Simulation summary

At the PBEsol on HSE06 geometries level, Zn<sub>Al</sub>-Zn<sub>Al</sub> in wurtzite aluminum nitride (P6<sub>3</sub>mc, no. 186) (charge 0, spin 1, about Cs symmetry, nucleus: Al with 4 N at 1.87 to 1.90 Å, 4.38 Å from the atom with the most spin, mean of 2 alike) (remark: not a gapped ground state in this method; sensitive to the k-mesh) shows a quadrupole coupling eQVzz/h of ²⁷Al of 4.08 MHz and a net spin on the atom (in its Voronoi cell) of 0.001 electrons.
At the HSE06 hybrid DFT level, Si<sub>Al</sub>-Ca<sub>Al</sub> in α-aluminium oxide (charge +1, spin 1/2, about C1 symmetry, nucleus: Al with 6 O at 1.80 to 2.18 Å, 2.18 Å from the atom with the most spin) shows a quadrupole coupling eQVzz/h of ²⁷Al of -6.88 MHz, a field-gradient asymmetry η of 0.82, a net spin on the atom (in its Voronoi cell) of -0.007 electrons, a net s spin on the atom (in its PAW sphere) of -0.003 electrons, a net p spin on the atom (in its PAW sphere) of -0.004 electrons and a net d spin on the atom (in its PAW sphere) of -0.001 electrons.
At the PBEsol on HSE06 geometries level, Al on Si's site next to interstitial H in HfSiO4 (I41/amd) (charge -1, spin 1/2, about C1 symmetry, nucleus: Al with 4 O at 1.73 to 1.75 Å and 1 H at 1.93 Å, part of the defect, 1.93 Å from the atom with the most spin) (remark: this charge is never the stable one) shows a quadrupole coupling eQVzz/h of ²⁷Al of -8.70 MHz and a net spin on the atom (in its Voronoi cell) of 0.007 electrons.
According to r2SCAN on HSE06 geometries, Ti<sub>Mg</sub>-Al<sub>Mg</sub> in rock-salt magnesia (charge +1, spin 1, about C2v symmetry, nucleus: Al with 6 O at 1.95 to 1.97 Å, part of the defect, 3.0 Å from the atom with the most spin) has a quadrupole coupling eQVzz/h of ²⁷Al of 0.86 MHz and a net spin on the atom (in its Voronoi cell) of 0.005 electrons.